formula, space group, system, functional, remark, result
AgAlSiSe4, I-4, Ag monovacancy, DD-RSH-CAM, further charges may be stable, (-/0) thermodynamic transition level above the valence band edge 0.31 eV; (-/0) thermodynamic transition level below the conduction band edge 3.15 eV
alpha-quartz SiO2, P3221, B on Si's site next to Mg on Si's site, hybrid DFT (HSE06), B_Si–Mg_Si(-3) may not be converged; shallow levels aren't counted, most negative thermodynamically stable charge state -3 e
Ca3Fe3N5, P-1, "(100) surface plane, N-terminated, with Ca beneath", DFT (r2SCAN), -, E_surf 1.11 J m-2
4H-carborundum, P6_3mc, Mg-P pair (Mg_Si–P_C), hybrid DFT (HSE06), another spin is within 0.1 eV, magnetic moment (q = +2) 3 Bohr magnetons; magnetic moment (q = +1) 2 Bohr magnetons
ordered In0.5Ga1.5O3, P-1, "In-on-Ga antisite, site 2i at 0.42 0.69 0.82, in the growth that favours it most", r2SCAN with HSE06 band edges, -, formation energy at the VBM for charge state 0 0.17 eV
Sr3Mg2Cu2As4, P-3m1, Al incorporated on the Mg sublattice, r2SCAN with HSE06 band edges, -, (0/+) thermodynamic transition level above the valence band edge 0.96 eV; (0/+) thermodynamic transition level below the conduction band edge 0.04 eV
D023-ZrGa3, -, "neutral Ga monovacancy, site 4e at 0 0 0.38, Ga-rich", DFT (r2SCAN), -, E_f 0.86 eV
Na2TiF6, P321, "(11-20) surface, ending in Na over Na2F4, from the bulk band edges", hybrid DFT (HSE06), -, CBM depth below vacuum 2.44 eV
AgBi2InS5, Cmc2_1, "S monovacancy, site 4a at 0 0.43 0.93", r2SCAN with HSE06 band edges, -, (0/2+) thermodynamic transition level above the valence band edge 0.81 eV; (0/2+) thermodynamic transition level below the conduction band edge 1.05 eV; (2-/0) thermodynamic transition level above the valence band edge 1.42 eV; (2-/0) thermodynamic transition level below the conduction band edge 0.45 eV
AgIn3P2Se2, P-4m2, C incorporated on the P sublattice, hybrid DFT (HSE06), -, (-/0) thermodynamic transition level above the valence band edge 0.07 eV; (-/0) thermodynamic transition level below the conduction band edge 0.88 eV
mu-Nb6Co7, R-3m, "Co/Nb site exchange, charge: 0", DFT (r2SCAN), -, total energy change on exchanging the positions of two nearby atoms 0.58 eV
CuNb13O33, C2/m, "interstitial Cu, in the growth that favours it most", r2SCAN with HSE06 band edges, "further charges may be stable; By its imaginary polar vibration the perfect crystal would distort at 0 K, and these numbers are for the undistorted form", midgap formation energy -0.44 eV